{"formula": "NdCuS2", "sg": "P21/c", "xc": "r2SCAN+rVV10", "remark": "4f moments left out", "magnetic moment [μ_B/atom]": 0.00}
{"formula": "Y6N", "sg": "R-3", "xc": "r2SCAN", "magnetic moment [μ_B/atom]": 0.00}
{"formula": "YThIr2", "sg": "Fm-3m", "xc": "r2SCAN", "magnetic moment [μ_B/atom]": 0.00}
{"formula": "Bi4SiSe7", "sg": "P-3m1", "xc": "r2SCAN+D4", "magnetic moment [μ_B/atom]": 0.00}
{"formula": "sulvanite-type Cu3TaSe4", "sg": "P-43m", "xc": "r2SCAN", "magnetic moment [μ_B/atom]": 0.00}
{"formula": "Sc31InO64", "sg": "Cm", "xc": "r2SCAN", "magnetic moment [μ_B/atom]": 0.00}
{"formula": "Bi31RhO32Se16", "sg": "P4mm", "xc": "r2SCAN", "magnetic moment [μ_B/atom]": 0.00}
{"formula": "CsTlF4", "sg": "Pbcm", "xc": "r2SCAN", "magnetic moment [μ_B/atom]": 0.00}